Simulation summary

According to HSE06//r²SCAN+rVV10, the removal of one surface atom as SiO(g) on Si0.5Ge0.5(100)-(2×1), with one H on each dimer atom, after adsorbing 6.5 O per nm² (1.23 nm² cell) (remark: not checked against measurements; a rebuilt layer, which a real surface needn't reach; an upper bound; one random arrangement of the alloy) has an energy of removal at the most favourable site found, using surface ligands where any are needed of 4.96 eV.
At the RPBE//r²SCAN+rVV10 level, the removal of one surface atom as CF(g) on diamond(100)-(2×1), with one H on each dimer atom, after replacing 11.9 H per nm² by F (1.01 nm² cell) (remark: not checked against measurements; an upper bound) shows an energy of removal at the most favourable site found, using surface ligands where any are needed of 7.68 eV.
According to RPBE//r²SCAN+rVV10, the removal of one surface atom as SiF4(g) on initially bare Si(111), with adatoms and rest atoms (2×2), after adsorbing 3.9 HF per nm² (1.53 nm² cell) (remark: not checked against measurements; a rebuilt layer, which a real surface needn't reach; an upper bound) has an energy of removal at the most favourable site found, using surface ligands where any are needed of 1.71 eV.
According to rev-vdW-DF2//r²SCAN+rVV10, the removal of one surface atom as GeF4(g) on H-terminated Ge(100)-(2×1), one H per dimer atom, after substituting F for 6.3 H per nm² (1.28 nm² slab cell) (remark: not checked against measurements; an upper bound) has an energy of removal at the most favourable site found, using surface ligands where any are needed of 2.97 eV.
According to RPBE//r²SCAN+rVV10, the removal of one surface atom as SiH(g) on 4H-SiC(11$\bar{2}$0), clean before adsorbing 14.9 H nm⁻² (1.07 nm² slab cell) (remark: not checked against measurements; an upper bound) has an energy of removal at the most favourable site found, using surface ligands where any are needed of 8.16 eV.
At the RPBE//r²SCAN+rVV10 level, the removal of one surface atom as Rh(g) on bare Rh(100) following hydrogen adsorption, 0.9 × 10¹⁴ cm⁻² H added (1.15 nm² slab cell) (remark: not checked against measurements; an upper bound) shows an energy of removal at the most favourable site found, using surface ligands where any are needed of 5.46 eV.
According to HSE06//r²SCAN+rVV10, the removal of one surface atom as GaCl3(g) on initially clean GaAs(110) with 6.7 adsorbed HCl molecules per nm² (1.35 nm² slab cell) (remark: not checked against measurements; a rebuilt layer, which a real surface needn't reach; an upper bound) has an energy of removal at the most favourable site found, using surface ligands where any are needed of 2.02 eV.
At the rev-vdW-DF2//r²SCAN+rVV10 level, the removal of one surface atom as ZrCl4(g) on hydroxylated monoclinic ZrO2(001), with 7.5 bridging OH per nm², after replacing 7.5 OH per nm² by Cl (1.07 nm² cell) (remark: not checked against measurements; an upper bound) shows an energy of removal at the most favourable site found, using surface ligands where any are needed of 2.55 eV.
According to RPBE//r²SCAN+rVV10, the removal of one surface atom as Ag(g) on bare Ag(111) following oxygen adsorption, 1.2 × 10¹⁴ cm⁻² O added (0.86 nm² slab cell) (remark: not checked against measurements; an upper bound) has an energy of removal at the most favourable site found, using surface ligands where any are needed of 2.43 eV.
According to rev-vdW-DF2//r²SCAN+rVV10, the removal of one surface atom as Pd(g) on bare Pd(100) following chlorine adsorption, 0.8 × 10¹⁴ cm⁻² Cl added (1.21 nm² slab cell) (remark: not checked against measurements; an upper bound; its electronic state is in doubt; r2SCAN+rVV10's magnetism here may be an artefact) has an energy of removal at the most favourable site found, using surface ligands where any are needed of 4.52 eV.
At the rev-vdW-DF2//r²SCAN+rVV10 level, the removal of one surface atom as Zr(g) on initially bare ZrN(100), after adsorbing 9.5 S per nm² (0.84 nm² cell) (remark: not checked against measurements; a rebuilt layer, which a real surface needn't reach; an upper bound; the slab may be too thin) shows an energy of removal at the most favourable site found, using surface ligands where any are needed of 11.60 eV.
At the rev-vdW-DF2//r²SCAN+rVV10 level, the removal of one surface atom as AlBr3(g) on HBr-treated Al$_2$O$_3$(1$\bar{1}$02) (alpha phase, bare before treatment, 6.6 molecules adsorbed per nm²) (1.22 nm² slab cell) (remark: not checked against measurements; a rebuilt layer, which a real surface needn't reach; an upper bound) shows an energy of removal at the most favourable site found, using surface ligands where any are needed of 2.90 eV.
At the r²SCAN+rVV10 level, the removal of one surface atom as Au(g) on bare Au(100) following hydrogen adsorption, 5.9 × 10¹⁴ cm⁻² H added (1.34 nm² slab cell) (remark: not checked against measurements; an upper bound) shows an energy of removal at the most favourable site found, using surface ligands where any are needed of 4.44 eV.
According to rev-vdW-DF2//r²SCAN+rVV10, the removal of one surface atom as AlCl3(g) on bare RuAl(110) following chlorine adsorption, 16.0 × 10¹⁴ cm⁻² Cl added (1.00 nm² slab cell) (remark: not checked against measurements; a rebuilt layer, which a real surface needn't reach; an upper bound; r2SCAN+rVV10's magnetism here may be an artefact) has an energy of removal at the most favourable site found, using surface ligands where any are needed of 0.76 eV.
According to r²SCAN+rVV10, the removal of one surface atom as LaF3(g) on rearranged fluorinated hex-La$_2$O$_3$(0001) with F, F-substituted at 0.8 O per nm² (2 F per O) (1.20 nm² slab cell) (remark: not checked against measurements; an upper bound) has an energy of removal at the most favourable site found, using surface ligands where any are needed of 6.68 eV.